{"compound": "Ga3AlSbAs3", "space_group": "Amm2", "method": "DFT (PBEsol)", "formation energy per atom [eV atom⁻¹]": -0.27}
{"compound": "RhLa2", "space_group": "R-3m", "system": "-1.6% biaxial strain parallel to (0001)", "method": "hybrid DFT (HSE06)", "lowest optical-branch frequency at the BZ center (negative for an imaginary mode) [1/cm]": 66.82}